Calculated properties

crystal & case & functional & remark & energy change from the stoichiometric interface (relative to N2 at 0 K, uncorrected) [eV per N removed] \\
\hline
(0001)-oriented wurtzite Al$_{0.67}$Sc$_{0.33}$N between short-circuited titanium-terminated TiN(111) electrodes & 8 cation planes thick, ordered alloy with zigzag chains of the rarer cation, rock-salt TiN strained to fit the film, abrupt single-domain model, with 1/3 N removed for each outermost cation at its top interface, polarized toward the top interface & PBEsol on r2SCAN+rVV10 geometries & not checked against measurements; the electrode is strained by up to 5.6%; includes any change in the interface's reconstruction & 3.03 \\
a shorted capacitor of wurtzite Al0.67Sc0.33N (0001) between Al(111) electrodes & 8 cation planes thick, ordered alloy with zigzag chains of the rarer cation, fcc Al strained to fit the film, abrupt single-domain model, with 1/3 N removed for each outermost cation at its top interface, polarized away from the top interface & PBEsol with a finer k-mesh on r2SCAN+rVV10 geometries & not checked against measurements; an electrode reconstructed in the reference capacitor; includes any change in the interface's reconstruction & 3.23 \\